## TiGeO4 (010) in Cmmm, orthorhombic, 12.9 Å thick film
DFT-LDA results
remark: doubtful: it includes the strain energy of another functional's geometry
specific surface energy: 1.24 J/m2

## orthorhombic IrSi (100), 8.4 Å thick film
PET-MAD-S 1.6 (machine-learned potential) results
specific surface energy: 2.65 J/m2

## YScInN3 in P3m1, (11-20) surface, 5.0 Å film
PET-OMAD-S+D3(BJ) (machine-learned potential) results
specific surface energy: 2.84 J/m2

## CuPt-ordered In2PAs in R3m, (11-20) surface, 4.2 Å film
revPBE results
remark: doubtful: it includes the strain energy of another functional's geometry
specific surface energy: 0.32 J/m2

## γ-TaNO (100), 18.6 Å thick film
DFT (PBEsol) results
specific surface energy: 1.06 J/m2

## Fe2PtNi (110) in Pmmm, orthorhombic, 8.5 Å thick film
DFT (PBEsol) results
specific surface energy: 2.24 J/m2

## PtNiGeSi (010) in P21/m, monoclinic, 7.1 Å thick film
DFT (PBEsol) results
specific surface energy: 1.69 J/m2

## TaVN2 (100) in Imm2, orthorhombic, 8.5 Å thick film
DFT (PBEsol) results
specific surface energy: 3.45 J/m2

## Fe3Si (111) in Pm-3m, cubic, 6.2 Å thick film
SevenNet-0 (machine-learned potential) results
specific surface energy: 1.76 J/m2

## AgAl (11-20) in R-3m, rhombohedral, 8.8 Å thick film
DFT (PBE) results
remark: doubtful: it includes the strain energy of another functional's geometry
specific surface energy: 0.81 J/m2

## Ta2Si (101) in I4/mcm, tetragonal, 7.8 Å thick film
DFT (PBE) results
remark: doubtful: it includes the strain energy of another functional's geometry
specific surface energy: 2.69 J/m2

## SnGeSTe (010) in Cm, monoclinic, 8.4 Å thick film
PET-OMat-S (machine-learned potential) results
specific surface energy: 0.21 J/m2

## Ba2PtH6 (110) in Cmce, orthorhombic, 5.4 Å thick film
DFT (PBEsol) results
specific surface energy: 0.55 J/m2

## Th2Cu (101) in I4/mcm, tetragonal, 4.4 Å thick film
DFT (PBEsol) results
specific surface energy: 1.41 J/m2

## NbCo3 (0001) in P63/mmc, hexagonal, 8.3 Å thick film
PET-OMat-S (machine-learned potential) results
specific surface energy: 2.34 J/m2

## chalcopyrite ZnSnSb2 (110), 6.6 Å thick film
AM05 results
specific surface energy: 0.53 J/m2

## GaAl2SbAs2 (11-20) in P3m1, trigonal, 6.3 Å thick film
DFT (PBE) results
specific surface energy: 0.59 J/m2

## Rh2Cu3Al5 in Cm, (010) surface, 4.1 Å film
MACE-MPA-0 (machine-learned potential) results
specific surface energy: 1.36 J/m2

## InGaPAs in R3m, (11-20) surface, 6.2 Å film
SCAN results
remark: doubtful: it includes the strain energy of another functional's geometry
specific surface energy: 0.70 J/m2

## Ti2N2O (110) in Cmc21, orthorhombic, 10.4 Å thick film
PBE+U results
remark: doubtful: it includes the strain energy of another functional's geometry
specific surface energy: 0.69 J/m2

## TiWSi4 in Amm2, (010) surface, 8.4 Å film
PET-OMAD-S (machine-learned potential) results
specific surface energy: 2.06 J/m2

## PbSn2O3 (010) in P21/m, monoclinic, 7.9 Å thick film
MACE-MPA-0 (machine-learned potential) results
specific surface energy: 0.44 J/m2

## WC-type MoN (11-20), 12.8 Å thick film
MACE-MPA-0 (machine-learned potential) results
specific surface energy: 2.04 J/m2

## ordered PtGe0.5Si0.5 (010) in Pmc21, orthorhombic, 6.1 Å thick film
DFT (PBEsol) results
remark: doubtful: it includes the strain energy of another functional's geometry
specific surface energy: 2.01 J/m2

## monoclinic HfO2 in P21/c, (010) surface, 7.8 Å film
DFT (PBE) results
specific surface energy: 2.43 J/m2

## RbNaTiF6 (110) in F-43m, cubic, 9.0 Å thick film
DFT (PBE) results
specific surface energy: 0.26 J/m2

## Mg2Sc (10-10) in P63/mmc, hexagonal, 5.5 Å thick film
AM05 results
remark: doubtful: it includes the strain energy of another functional's geometry
specific surface energy: 1.02 J/m2

## In2CO (11-20) in R3m, rhombohedral, 7.4 Å thick film
DFT (PBE) results
specific surface energy: 0.87 J/m2

## matlockite-type BaFCl (100) in P4/nmm, tetragonal, 6.5 Å thick film
PET-MAD-S 1.6 (machine-learned potential) results
specific surface energy: 0.55 J/m2

## Al3PAsSb (11-20) in P3m1, trigonal, 4.1 Å thick film
DFT-LDA results
remark: doubtful: it includes the strain energy of another functional's geometry
specific surface energy: 0.67 J/m2

## GeSiC2 in R3m, (11-20) surface, 7.9 Å film
DFT (PBE) results
specific surface energy: 1.79 J/m2

## Li3Ga2 (0001) in R-3m, rhombohedral, 18.4 Å thick film
r²SCAN+D3(BJ) results
specific surface energy: 2.21 J/m2